Simulation summary

When SnInSb (I4mm, tetragonal) is calculated with r2SCAN, the volume is 28.0 Å^3/atom.